Computed values

formula  space group  system  functional  remark  surface energy σ [J/m2]
intermetallic AuNiBi₂(101̄0) slab  P3̄m1  11.3-Å-thick slab  vdW-DF3-opt1  doubtful: it includes the strain energy of another functional's geometry  0.7